At the r²SCAN level, Y<sub>3</sub>PtPd<sub>2</sub>In<sub>3</sub> in P-62m, hexagonal shows a lattice constant a of 7.653 Å, a lattice constant c of 3.868 Å, a density of 8.625 g/cm³, a mean distance to the nearest neighbour of 2.882 Å and a shortest distance between two atoms of 2.779 Å.
At the r²SCAN level, a P substitutional on Se (PSe) in MgZn<sub>3</sub>Se<sub>4</sub> in P-43m, cubic (1 in 16) shows a lattice constant a of 5.723 Å, a mean distance from the doped site to its 4 nearest neighbours of 2.355 Å and a change in volume per atom of -0.702 %.
At the PBEsol level, CsBaTeF in P4/nmm, tetragonal shows a lattice constant a of 4.940 Å, a lattice constant c of 10.72 Å, a density of 5.293 g/cm³, a mean distance to the nearest neighbour of 3.120 Å and a mean distance from Ba to its 4 nearest neighbours of 2.685 Å.
According to r²SCAN, a Pd substitutional on Ag (PdAg) in Ba<sub>3</sub>Au<sub>3</sub>Ag<sub>2</sub> in P2<sub>1</sub>/m, monoclinic (1 in 8) has a lattice constant a of 4.777 Å, a lattice constant b of 16.94 Å, a lattice constant c of 6.402 Å, a mean distance from the doped site to its 10 nearest neighbours of 3.286 Å and a change in volume per atom of -0.400 %.
At the PBEsol level, SrAuSn in Cmcm, orthorhombic shows a lattice constant a of 4.773 Å, a lattice constant b of 8.273 Å, a lattice constant c of 8.014 Å, a density of 8.465 g/cm³, a mean distance to the nearest neighbour of 2.972 Å and a mean distance from Sr to its 12 nearest neighbours of 3.408 Å.
According to r²SCAN, a Fe substitutional on Ni (FeNi) in CoNiZn<sub>2</sub> in Fm-3m, cubic (1 in 8) has a lattice constant a of 5.752 Å, a mean distance from the doped site to its 8 nearest neighbours of 2.550 Å and a change in volume per atom of 3.408 %.
At the r²SCAN level, a Te substitutional on W (TeW) in h-WO<sub>3</sub> in P6/mmm, hexagonal (1 in 6) shows a lattice constant a of 7.362 Å, a lattice constant c of 3.792 Å, a mean distance from the doped site to its 6 nearest neighbours of 1.905 Å and a change in volume per atom of -0.760 %.
At the r²SCAN level, normal spinel MgAl<sub>2</sub>O<sub>4</sub> shows a lattice constant a of 8.084 Å. In experiments on it, a = 8.08 Å (spinel, 299 K, X-ray diffraction).
According to PBEsol, Fe<sub>6</sub>Co<sub>2</sub>PtNi in P4mm, tetragonal has a lattice constant a of 2.740 Å and a lattice constant c of 15.36 Å.
At the PBEsol level, a Ni substitutional on Co (NiCo) in NbIrCo<sub>2</sub> in P4/mmm, tetragonal (1 in 16) shows a lattice constant a of 3.721 Å, a lattice constant c of 3.665 Å, a mean distance from the doped site to its 12 nearest neighbours of 2.627 Å and a change in volume per atom of 0.115 %.
At the r2SCAN+D3(BJ) level, a Sb substitutional on Si (SbSi) in Si<sub>2</sub>SSe<sub>3</sub> in Cm, monoclinic (8.33% Sb) shows a lattice constant a of 11.61 Å, a lattice constant b of 5.841 Å, a lattice constant c of 5.566 Å, a mean distance from the doped site to its 4 nearest neighbours of 2.595 Å and a change in volume per atom of 1.756 %.
According to r²SCAN, In<sub>4</sub>Ga<sub>2</sub>AlAs<sub>7</sub> in Cm, monoclinic has a lattice constant a of 7.252 Å, a lattice constant b of 4.187 Å and a lattice constant c of 24.12 Å.
According to r²SCAN, LaCuAlSi<sub>2</sub> in I-4m2, tetragonal has a lattice constant a of 4.122 Å, a lattice constant c of 10.68 Å, a density of 5.229 g/cm³, a mean distance to the nearest neighbour of 2.630 Å and a shortest distance between two atoms of 2.484 Å.
At the PBEsol level, SrCu in C2/m shows a lattice constant a of 7.366 Å, a lattice constant b of 4.249 Å, a lattice constant c of 7.973 Å, a density of 4.225 g/cm³, a mean distance to the nearest neighbour of 2.794 Å and a mean distance from Cu to its 3 nearest neighbours of 2.454 Å.
According to r²SCAN, Mg8SiSn3 in Pm-3m has a lattice constant a of 6.656 Å.
According to r²SCAN, a Ta substitutional on Cu (TaCu) (site 2 of 2) in Cu<sub>3</sub>AsSe<sub>4</sub> in I-42m, tetragonal (1 in 15) has a lattice constant a of 5.593 Å, a lattice constant c of 11.30 Å, a mean distance from the doped site to its 4 nearest neighbours of 2.406 Å and a change in volume per atom of 3.257 %.
At the r²SCAN level, V substituting for Nb (site 3 of 3) in BaNb7O9 in P4/mmm (1 in 14) shows a lattice constant a of 4.182 Å, a lattice constant c of 12.40 Å, a mean distance from the doped site to its 4 nearest neighbours of 2.035 Å and a change in volume per atom of -1.240 %.
According to r²SCAN, Hf<sub>2</sub>Si in I4/mcm, tetragonal has a lattice constant a of 6.551 Å and a lattice constant c of 5.163 Å. As measured, it has a = 6.48, c = 5.21 Å (tetragonal).
According to r²SCAN, Lu substituting for Sc (next to 1 In, 12 Ni and 3 Sc) in Sc3Ni8In in P3m1 (11.1% Lu) has a lattice constant a of 4.854 Å, a lattice constant c of 7.927 Å, a mean distance from the doped site to its 16 nearest neighbours of 2.897 Å and a change in volume per atom of 0.636 %.
According to r²SCAN, a Mo substitutional on Ti (MoTi) in TiPd<sub>2</sub>Au<sub>4</sub> in C2/m, monoclinic (1 in 4) has a lattice constant a of 9.168 Å, a lattice constant b of 3.928 Å, a lattice constant c of 6.406 Å, a mean distance from the doped site to its 12 nearest neighbours of 2.819 Å and a change in volume per atom of -0.092 %.
At the r²SCAN level, In4PAsSb2 in I-42m shows a lattice constant a of 6.276 Å and a lattice constant c of 12.59 Å.
At the PBEsol level, Co substituting for Ru in a sheet of RuI3 (1 in 8) shows a lattice constant a of 6.762 Å, a height between the outermost atoms of 3.042 Å, a mean distance from the doped site to its 6 nearest neighbours of 2.557 Å and a change in area per atom of -0.711 %.
According to r²SCAN, a Bi substitutional on Te (BiTe) (site 3 of 5) in Cd<sub>4</sub>ZnTe<sub>5</sub> in Cm, monoclinic (1 in 15) has a lattice constant a of 15.28 Å, a lattice constant b of 4.546 Å, a lattice constant c of 11.21 Å, a mean distance from the doped site to its 4 nearest neighbours of 2.797 Å and a change in volume per atom of 0.322 %.
According to PBEsol, a Ti substitutional on vanadium (Ti<sub>V</sub>) in Cs<sub>2</sub>AgVS<sub>4</sub> in Fddd, orthorhombic (1 in 4) has a lattice constant a of 5.756 Å, a lattice constant b of 13.88 Å, a lattice constant c of 24.16 Å, a mean distance from the doped site to its 4 nearest neighbours of 2.261 Å and a change in volume per atom of 0.899 %.